Simulation summary

Crystal  System  Theory  Remark  Result
parallel-stacked bilayer InSe halfway between the AbbA BccB and AbbA CaaC stackings  biaxial strain of +4%, stacking sequence read from the bottom up, capital letters denote anions  HSE06-D3(BJ) on r²SCAN+rVV10 geometries  not checked against measurements; sensitive to the layer spacing, which this method didn't relax  stacking energy relative to AbbA BccB 38.04 meV per unit cell
parallel-stacked bilayer GaSe halfway between the AbbA BccB and AbbA CaaC stackings  stacking sequence read from the bottom up, capital letters denote anions  r²SCAN+rVV10  not checked against measurements  stacking energy relative to AbbA BccB 13.75 meV per unit cell; interlayer gap Δz between the interfacial atomic planes 3.427 Å
a parallel bilayer of GaSe-type AlTe on InSe with its upper layer shifted 1/6 of the cell's long diagonal from AbbA AbbA stacking  sites lettered from the bottom, anions in capitals, strained to a common lattice, AbbA BccB is at 1/3  r²SCAN+rVV10  not checked against measurements  stacking energy relative to AbbA BccB 52.07 meV per unit cell; interlayer gap Δz between the interfacial atomic planes 3.778 Å; dipole potential step (upper vacuum relative to lower vacuum) 79.4 mV
bilayer of GaSe-type In2SSe (S-In-In-Se from the bottom) on InSe with its upper layer shifted 1/6 of the cell's long diagonal from AbbA AbbA stacking  sites lettered from the bottom, anions in capitals, strained to a common lattice, AbbA BccB is at 1/3  r²SCAN+rVV10  not checked against measurements  stacking energy relative to AbbA BccB 57.89 meV per unit cell; interlayer gap Δz between the interfacial atomic planes 3.500 Å; dipole potential step (upper vacuum relative to lower vacuum) 174.5 mV